Formula  Space group  Functional  Energy of mixing ΔE_mix (reference states: SnGeO4 and SnSiO4, both in space group Cmmm) [meV atom⁻¹]
Sn2SiGeO8  Cmmm, orthorhombic  PBEsol  0.230